First-principles data

HSE06 run on TaW2C2 (space group Immm) finished: calculated bandgap = 0.0 eV